r2SCAN+rVV10 shifted to the HSE06 gap run on KTlSiSe3 (C2/m) finished: calculated offset of the absorption onset above the band gap = 0.50 eV, optical absorption edge at 10 μm⁻¹ (direct transitions only) = 3.15 eV, direct-transition absorption coefficient α(589 nm) = 0.00 per μm, photovoltaic efficiency limit of a 0.5 μm film from direct optical transitions = 4.9 %
r2SCAN meta-GGA run on Ti2CuZn3 (Fmmm) finished: density of states at the Fermi level = 0.43 per eV per atom
r2SCAN meta-GGA run on Pt2PdIn (I-4m2) finished: platinum 5d density of states at the Fermi energy per eV per platinum atom = 0.60, palladium 4d density of states at the Fermi energy per eV per palladium atom = 0.37, indium 5s density of states at the Fermi energy per eV per indium atom = 0.048, indium 5p density of states at the Fermi energy per eV per indium atom = 0.23
r2SCAN meta-GGA run on Sc2Ru12Si7 (P-6) finished: unscreened plasma energy of the conduction electrons = 2.00 eV, unscreened plasma energy (minimum over polarisation directions) = 1.22 eV, lowest bulk plasmon energy = 21.73 eV, solar absorptance at zero transmittance = 39 %, daylight transmittance of a 10 nm film = 19 %, spectral width of the indefinite-permittivity range = 0.00 eV
r2SCAN meta-GGA run on TaPtCuZn (F-43m) finished: interband imaginary permittivity ε″ at 0.5 eV = 0.03, interband imaginary permittivity ε″ at 0.75 eV = 6.0, interband imaginary permittivity ε″ at 1 eV = 20, interband imaginary permittivity ε″ at 1.25 eV = 28, interband imaginary permittivity ε″ at 1.5 eV = 42, interband imaginary permittivity ε″ at 2 eV = 25
r2SCAN+U run on Rb2CeCu3F12 (R-3m) finished: magnetization M = 0.1 μB/atom
r2SCAN+rVV10 run on NaClF6 (C2/m) finished: energy above the hull (EAH) = 52 meV atom⁻¹, cohesive energy (E_coh) = 2.21 eV atom⁻¹, theoretical density = 2.84 g/cm^3
r2SCAN meta-GGA run on Pd3PtBi2 (Immm) finished: per-atom electron population of the occupied Pd(4d) states = 9.4, mean energy of the filled palladium 4d states measured from the Fermi level = -2.86 eV, per-atom electron population of the occupied Pt(5d) states = 9.1, mean energy of the filled platinum 5d states measured from the Fermi level = -3.03 eV, per-atom electron population of the occupied Bi(6s) states = 1.8, mean energy of the filled bismuth 6s states measured from the Fermi level = -11.09 eV